compound & symmetry & case & functional & remark & result \\
\hline
CdSb$_{2}$ & P$\bar{3}$m1, no. 164 & phosphorus substitutional on antimony, 1 in 18 & r2SCAN & - & density of states within about 0.4 eV of the Fermi level 0.414 states/eV per atom \\
Nb3Mo9S6As2Se16 & P31m & close pair & r2SCAN & - & density of states within about 0.4 eV of the Fermi level 0.370 states/eV per atom \\
Nb2VGe6 & C222 & - & r²SCAN+SOC & - & density of states within about 0.4 eV of the Fermi level 0.386 states/eV per atom \\
α-Sn & Fd-3m & Y substituting for Sn, 1 in 32 & r²SCAN+D3(BJ) & doubtful & density of states within about 0.4 eV of the Fermi level 0.208 states/eV per atom \\
ZrNbCu$_{2}$Si$_{4}$ & P4mm, no. 99 & - & HISS & - & density of states within about 0.4 eV of the Fermi level 0.150 states/eV per atom \\
La$_{2}$IrAu$_{3}$Al$_{4}$ & P$\bar{4}$m2, no. 115 & neutral aluminum antisite on the gold site (5-fold site), 30-atom cell & TM & - & density of states within about 0.4 eV of the Fermi level 0.560 states/eV per atom \\
Zr4GaGeC2 & P-6m2 & - & optB88-vdW & - & density of states within about 0.4 eV of the Fermi level 0.346 states/eV per atom \\
Ta$_{3}$TiSi$_{4}$ & Cmc2$_{1}$, no. 36 & - & HSE06 & - & density of states within about 0.4 eV of the Fermi level 0.393 states/eV per atom; energy of mixing from TiSi and TaSi in the Pnma structure -16.15 meV/atom \\
Ta2NbAl9 & I4/mmm & - & AM05 & - & density of states within about 0.4 eV of the Fermi level 0.185 states/eV per atom \\
Y$_{3}$Ni$_{8}$Ag & Cm, no. 8 & neutral yttrium antisite on the nickel site (site 2 of 4), 36-atom cell & r2SCAN & - & density of states within about 0.4 eV of the Fermi level 0.724 states/eV per atom \\
NbVCrCo & I4/mmm, no. 139 & - & r²SCAN+rVV10 & doubtful & density of states within about 0.4 eV of the Fermi level 0.679 states/eV per atom; spin polarisation near the Fermi level 63.45 %; largest spin moment on one atom 1.381 μB \\
NiAuAgIn$_{2}$ & P3m1, no. 156 & neutral indium vacancy (next to 3 Ag, 3 Au, 3 In and 2 Ni), 30-atom cell & HSE12 & - & density of states within about 0.4 eV of the Fermi level 0.340 states/eV per atom \\
Mg7TiH16 & Fm-3m & neutral Ti-on-Mg antisite (site 2 of 2), 24-atom cell & r2SCAN & - & density of states within about 0.4 eV of the Fermi level 0.098 states/eV per atom; net spin moment of the cell 2.273 μB; largest spin moment on one atom 0.637 μB \\
Pd6Cu2Ge & C2/m & Ga substituting for Ge, 1 in 4 & PBEsol & - & density of states within about 0.4 eV of the Fermi level 0.599 states/eV per atom \\
Ba$_{5}$Ag$_{2}$Sn & Fmmm, no. 69 & palladium substitutional on silver, 1 in 8 & PBEsol & - & density of states within about 0.4 eV of the Fermi level 0.915 states/eV per atom \\
BaNiGe & Pnma & - & optB88-vdW & - & density of states within about 0.4 eV of the Fermi level 0.623 states/eV per atom \\